First-principles data

When the post-reaction complex for the gas-phase ligand metathesis ReF6 + Al(CH3)2Cl → ReClF5 + Al(CH3)2F (doublet) is calculated with ωB97X-D3(BJ), the Al-F distance (bond that the reaction forms) is 1.83 Å and the Al-F Mayer bond order (bond that the reaction forms) is 0.55. We ran ωB97X-D3(BJ) on the reactant complex of the gas-phase ligand exchange IrF6 + Al(N(CH3)2)3 → Ir(N(CH3)2)F5 + Al(N(CH3)2)2F (quartet) (remark: spin-contaminated) and found that its Al-F distance (bond that the reaction forms) is 1.85 Å and its Al-F Mayer bond order (bond that the reaction forms) is 0.62.